A15 Ta3Au (Pm-3n); HSE12; D(E) averaged from about 0.4 eV below to about 0.4 eV above EF: 0.786 states/eV per atom
Ca2RuZn3 (R-3m), Zr(Ca) defect, sublattice concentration 1/8; BEEF-vdW; D(E) averaged from about 0.4 eV below to about 0.4 eV above EF: 0.575 states/eV per atom
B6Rh8Sr3 (Fmmm), neutral V(Rh) defect (site 3 of 3), 34-site supercell; mBEEF; D(E) averaged from about 0.4 eV below to about 0.4 eV above EF: 0.259 states/eV per atom
AlAu2Ca (Pnma), In(Al) defect, sublattice concentration 1/8; r2SCAN-L; D(E) averaged from about 0.4 eV below to about 0.4 eV above EF: 0.348 states/eV per atom
CoInRhTi (I-4m2), Mn(Co) defect, sublattice concentration 1/8; vdW-DF2; D(E) averaged from about 0.4 eV below to about 0.4 eV above EF: 0.614 states/eV per atom; electron spin polarization in an energy window around EF: 1.11 %; M_tot per cell: 1.068 μ_B; maximum local spin moment: 0.922 μ_B
D022 Al3Nb (I4/mmm), Ni(Nb) defect, sublattice concentration 1/9; r2SCAN meta-GGA; D(E) averaged from about 0.4 eV below to about 0.4 eV above EF: 0.178 states/eV per atom
Fe (I4/mmm), Pb(Fe) defect, sublattice concentration 1/36; DFT (PBEsol) (remark: doubtful: the cells may be in different spin or electronic states, so their differences needn't come from the stated change); D(E) averaged from about 0.4 eV below to about 0.4 eV above EF: 1.393 states/eV per atom; M_tot per cell: 13.84 μ_B; maximum local spin moment: 1.587 μ_B
PdPtSn (P-62m), Bi(Sn) defect (next to 6 Pd and 3 Pt), sublattice concentration 1/9; r2SCAN meta-GGA; D(E) averaged from about 0.4 eV below to about 0.4 eV above EF: 0.236 states/eV per atom
CaMg4Sn3 (P4/mmm), Cd substituting for Mg, 6.25% Cd; r2SCAN+SOC; D(E) averaged from about 0.4 eV below to about 0.4 eV above EF: 0.202 states/eV per atom
AgAl2Ti (P4/mmm); SCAN+rVV10; D(E) averaged from about 0.4 eV below to about 0.4 eV above EF: 0.458 states/eV per atom
GaIr2Y5 (Fmmm); DFT-LDA; D(E) averaged from about 0.4 eV below to about 0.4 eV above EF: 0.960 states/eV per atom
CuNiRu2 (P2/m), neutral V(Cu) defect, 32-site supercell; HISS; D(E) averaged from about 0.4 eV below to about 0.4 eV above EF: 0.781 states/eV per atom
Nb2VW (P4/mmm), neutral Va(Nb) defect, 32-site supercell; r2SCAN meta-GGA (remark: not the ground state; doubtful); D(E) averaged from about 0.4 eV below to about 0.4 eV above EF: 1.185 states/eV per atom
NbPt12Zn3 (P4/mmm), neutral N(i) defect, 32-site supercell; DFT (PBEsol); D(E) averaged from about 0.4 eV below to about 0.4 eV above EF: 0.632 states/eV per atom
orthorhombic FeO3Y; r2SCAN meta-GGA; D(E) averaged from about 0.4 eV below to about 0.4 eV above EF: 0.316 states/eV per atom; electron spin polarization in an energy window around EF: -32.25 %; maximum local spin moment: 3.887 μ_B
Si2TaZr3 (Fmm2); HISS; D(E) averaged from about 0.4 eV below to about 0.4 eV above EF: 0.330 states/eV per atom
AlCuNiZn (P4mm), neutral Cu(Zn) defect, 32-site supercell; BLYP; D(E) averaged from about 0.4 eV below to about 0.4 eV above EF: 0.344 states/eV per atom
Cu7Zn (Fm-3m), neutral Cu vacancy (next to 10 Cu and 2 Zn), 32-atom cell; HSE06 hybrid DFT; D(E) averaged from about 0.4 eV below to about 0.4 eV above EF: 0.231 states/eV per atom
ordered HfSe1.5Te0.5 (C2/m), Bi(Te) defect, sublattice concentration 1/4; rVV10 (remark: doubtful: it relaxed to a cell whose proportions differ from the given one's by over 8%); D(E) averaged from about 0.4 eV below to about 0.4 eV above EF: 0.253 states/eV per atom
CdI2-type Te2Ti, In(Ti) defect, sublattice concentration 1/9; r2SCAN+D3(BJ); D(E) averaged from about 0.4 eV below to about 0.4 eV above EF: 0.440 states/eV per atom
Ir3O8Ti (R-3), N(O) defect (next to 3 Ir), sublattice concentration 1/16; DFT (PBEsol); D(E) averaged from about 0.4 eV below to about 0.4 eV above EF: 0.404 states/eV per atom
Ta2AuAl (P4/mmm); r2SCAN-L; D(E) averaged from about 0.4 eV below to about 0.4 eV above EF: 0.541 states/eV per atom
Fe11Si5 (Pm-3m), Ni(Fe) defect (next to 3 Fe and 5 Si), sublattice concentration 1/22; mBEEF; D(E) averaged from about 0.4 eV below to about 0.4 eV above EF: 0.484 states/eV per atom; electron spin polarization in an energy window around EF: 44.64 %; M_tot per cell: 26.04 μ_B; maximum local spin moment: 2.839 μ_B
Cu3FeO6 (Cmmm); r2SCAN+rVV10 (remark: not the ground state); D(E) averaged from about 0.4 eV below to about 0.4 eV above EF: 0.389 states/eV per atom; electron spin polarization in an energy window around EF: 4.59 %; maximum local spin moment: 3.087 μ_B
G-phase Al16Co7Ti6, Mn(Co) defect (site 1 of 2), sublattice concentration 1/7; DFT (PBEsol); D(E) averaged from about 0.4 eV below to about 0.4 eV above EF: 0.824 states/eV per atom; electron spin polarization in an energy window around EF: -8.38 %; M_tot per cell: 2.732 μ_B; maximum local spin moment: 1.153 μ_B
N2SSc4Sn (P-6m2), neutral N(S) defect, 32-site supercell; SCAN; D(E) averaged from about 0.4 eV below to about 0.4 eV above EF: 0.329 states/eV per atom
ordered Hf0.5Ti1.5Al (P-3m1), Zr(Ti) defect (14-fold site), x_Zr = 11.1%; DFT (PBEsol); D(E) averaged from about 0.4 eV below to about 0.4 eV above EF: 0.974 states/eV per atom
CGe4Sn (Cm); r2SCAN meta-GGA; D(E) averaged from about 0.4 eV below to about 0.4 eV above EF: 0.104 states/eV per atom
CrNi3S4 (P-43m), Cl(S) defect, sublattice concentration 1/16; r2SCAN meta-GGA (remark: doubtful); D(E) averaged from about 0.4 eV below to about 0.4 eV above EF: 0.561 states/eV per atom; electron spin polarization in an energy window around EF: -44.89 %; M_tot per cell: 6.526 μ_B; maximum local spin moment: 1.172 μ_B
PtPd4InGe (P4/mmm), Co substituting for Pt, 1 in 4; r2SCAN+rVV10; D(E) averaged from about 0.4 eV below to about 0.4 eV above EF: 0.332 states/eV per atom; electron spin polarization in an energy window around EF: -11.32 %; M_tot per cell: 2.06 μ_B; maximum local spin moment: 2.025 μ_B
AgAuCu4Sn2 (Amm2), neutral Cu(Au) defect, 32-site supercell; DFT (PBEsol); D(E) averaged from about 0.4 eV below to about 0.4 eV above EF: 0.267 states/eV per atom
Ir3Ru (P63/mmc), Ni(Ir) defect, sublattice concentration 1/18; DFT (PBEsol); D(E) averaged from about 0.4 eV below to about 0.4 eV above EF: 1.111 states/eV per atom